DFT results

| Crystal | Symmetry | System | Functional | Remark | Result |
|---|---|---|---|---|---|
| HfTiSi4 (hafnium titanium silicide) | Amm2 | +1.5% strain along the [100] axis, no transverse cell relaxation | r²SCAN+rVV10 | - | DOS near E_F (about ±0.2 eV) 0.215 states/eV per atom |
| W4VN5 | I4/m | at 3 GPa | PBEsol | - | DOS near E_F (about ±0.2 eV) 0.538 states/eV per atom; spin polarization near the Fermi level 54.34 %; largest local magnetic moment (spin contribution) 1.720 μ_B |
| ZrTiSe4 (zirconium titanium selenide) | P-4m2 | pressurized to 3 GPa | PBE | doubtful | DOS near E_F (about ±0.2 eV) 0.116 states/eV per atom |
| intermetallic Pd2Ag | Cmcm | pressurized to 8 GPa | PW91 | - | DOS near E_F (about ±0.2 eV) 0.853 states/eV per atom |
| TaNbS5 (tantalum niobium sulfide) | I4mm | - | PBE | - | DOS near E_F (about ±0.2 eV) 0.444 states/eV per atom |
| WSi | Cmmm | - | PBEsol | - | DOS near E_F (about ±0.2 eV) 0.565 states/eV per atom; average Fermi velocity 8.278 10⁵ m/s |
| TiWCN | R3m | - | PBEsol | - | DOS near E_F (about ±0.2 eV) 0.340 states/eV per atom; average Fermi velocity 6.208 10⁵ m/s |
| Sr2MnO4 (strontium manganese oxide) | I4/mmm | pressurized to 6 GPa | PBE | doubtful | DOS near E_F (about ±0.2 eV) 0.066 states/eV per atom; spin polarization near the Fermi level 99.70 % |
| LiNiGa2 | Fm-3m | - | PBEsol | - | DOS near E_F (about ±0.2 eV) 0.242 states/eV per atom; average Fermi velocity 9.755 10⁵ m/s; Voigt–Reuss–Hill shear modulus 53.92 GPa; VRH-averaged elastic modulus E 138.2 GPa; elastic modulus C11 137.9 GPa; elastic modulus C12 89.10 GPa |
| SbNbAs2Cl2 | P-6m2 | - | rSCAN | - | DOS near E_F (about ±0.2 eV) 0.516 states/eV per atom |
| Ti4B3C | Pm | +1.6% (001) biaxial strain | optB88-vdW | - | DOS near E_F (about ±0.2 eV) 0.486 states/eV per atom |
| TaNb2N3 (tantalum niobium nitride) | Cm | -2.4% equibiaxial strain in (001), other strain components zero | PBEsol | - | DOS near E_F (about ±0.2 eV) 0.093 states/eV per atom; strain energy 35.14 meV atom⁻¹; average in-plane normal stress (+ tensile, − compressive) -22.99 GPa |
| TiSnNbTe6 (titanium tin niobium telluride) | Cm | - | rev-vdW-DF2 | doubtful | DOS near E_F (about ±0.2 eV) 0.429 states/eV per atom |
| intermetallic CdIn | P-6m2 | - | r2SCAN | - | DOS near E_F (about ±0.2 eV) 0.405 states/eV per atom; average Fermi velocity 13.93 10⁵ m/s |
| layered perovskite Sr2RuO4 | - | - | revPBE | - | DOS near E_F (about ±0.2 eV) 0.446 states/eV per atom; spin polarization near the Fermi level 17.43 %; largest local magnetic moment (spin contribution) 0.789 μ_B |
| B2 LiAu | - | - | PBEsol+SOC | - | DOS near E_F (about ±0.2 eV) 0.224 states/eV per atom; average Fermi velocity 11.39 10⁵ m/s |
| antiperovskite CdCNi3 | - | - | WC | - | DOS near E_F (about ±0.2 eV) 0.851 states/eV per atom |
| MnCoPd3Ni3 | P-4m2 | +3% biaxial strain in the (100) plane | PW91 | - | DOS near E_F (about ±0.2 eV) 1.048 states/eV per atom; spin polarization near the Fermi level -62.03 %; largest local magnetic moment (spin contribution) 3.535 μ_B |
| B2 CoGa | Pm-3m | -4.5% biaxial strain in the (001) plane | LDA | - | DOS near E_F (about ±0.2 eV) 0.455 states/eV per atom; average Fermi velocity 4.488 10⁵ m/s; strain energy 17.39 meV atom⁻¹ |
| intermetallic IrPd2Au3 | C2/m | -2.4% (100) biaxial strain | PBEsol | - | DOS near E_F (about ±0.2 eV) 0.854 states/eV per atom; strain energy 15.16 meV atom⁻¹; average in-plane normal stress (+ tensile, − compressive) -6.125 GPa |
| MnP-type FeAs | Pnma | +2.4% shear strain between [001] and [100] | PBE | doubtful | DOS near E_F (about ±0.2 eV) 0.290 states/eV per atom |
| WTiO4 (tungsten titanium oxide) | Cmmm | pressurized to 8 GPa | optB88-vdW | - | DOS near E_F (about ±0.2 eV) 0.612 states/eV per atom |
| WMo3N4 (tungsten molybdenum nitride) | C2/m | - | optB88-vdW | - | DOS near E_F (about ±0.2 eV) 0.440 states/eV per atom |
| GaAs (gallium arsenide) | P63/mmc | - | PBE | - | DOS near E_F (about ±0.2 eV) 0.454 states/eV per atom; average Fermi velocity 8.136 10⁵ m/s; E − E_ZB 353.0 meV atom⁻¹ |